With DFT-PBEsol, we obtain for the (010) face of CdSbTl (Pnma) (7.4 Å thin film) an EA of 4.0 eV.
Calculations on ordered Al0.5Ga1.5TiO5 (Cm) with MACE-MPA-0 (machine-learned potential) yield a shear sound speed (polycrystalline) of 3.816 km/s and a Debye temperature derived from elastic moduli of 567.2 K.
Calculations on the (110) face of CrMn2Si (Fm-3m) (9.8 Å thin film) with DFT-r2SCAN (remark: doubtful) yield an electronic density of states near the Fermi level (within about 0.2 eV) of 0.688 states/eV per atom, a spin polarization ratio near the Fermi energy of -33.03 % and a maximum local spin moment of 2.962 μ_B.
Calculations on a neutral N interstitial in TaWMo2N4 (C2) (24-atom cell) with r2SCAN+SOC yield an electronic density of states near the Fermi level (within about 0.4 eV) of 0.378 states/eV per atom.
Calculations on CMg12Se11 (R3) (distant pair) with DFT-r2SCAN (remark: doubtful: the cells may be in different spin or electronic states, so their differences needn't come from the stated change) yield a pair association energy (negative favors association) of -0.205 eV.
With SevenNet-0 (machine-learned potential), we obtain for AlNaO6TaTi (R3) a V/N of 12 Å^3/atom.
With DFT-PBEsol, we obtain for the (010) surface of Mg2Zn3SSe4 (Cm) (6.0 Å film) a specific surface energy of 0.5 J/m^2.
Calculations on the (101) face of AlTa2 (I4/mcm) (5.9 Å thin film) with WC (remark: doubtful: it includes the strain energy of another functional's geometry) yield a specific surface energy of 2.6 J/m^2.
With DFT-HSE06, we obtain for the (010) face of HfMg2O4 (C2/m) (8.2 Å thin film) an EA of 2.1 eV.
With revPBE0, we obtain for RbCsAu4AsP (F222) (remark: doubtful: it includes the strain energy of another functional's geometry) a formation energy referenced to the I-4m2 phases of RbCsAu4P2 and RbCsAu4As2 of 0.435 meV per atom.
With vdW-DF-cx, we obtain for ordered Ba1.5Sr1.5Mg (C2/m) an electronic density of states near the Fermi level (within about 0.4 eV) of 1.094 states/eV per atom.
Calculations on the (10-10) face of NiPd5 (R32) (4.0 Å thin film) with DFT-r2SCAN yield an electronic density of states near the Fermi level (within about 0.2 eV) of 0.921 states/eV per atom, a spin polarization ratio near the Fermi energy of -58.10 % and a maximum local spin moment of 1.315 μ_B.
With PBEsol+D3(BJ), we obtain for GaGeSe (R-3m) (remark: doubtful: it includes the strain energy of another functional's geometry) a formation energy per atom of -0.3 eV/atom.
With OFR2, we obtain for Cd2K2SSe2 (C2/m) an effective mass of electrons of 0.22 m0.
Calculations on a 2D slab of PtSe6SnTi (P312) (1 ML) with DFT-r2SCAN (remark: doubtful: it includes the strain energy of another functional's geometry) yield a formation energy per atom of -0.7 eV/atom.
Calculations on an As substitutional on Sb (As_Sb) (next to 1 Co, 1 Rh and 2 Sb) in Co3RhSb12 (R-3) (1/24 substitution) with r2SCAN+rVV10 (remark: doubtful: it includes the strain energy of another functional's geometry) yield a substitution energy E_sub of 0.1 eV.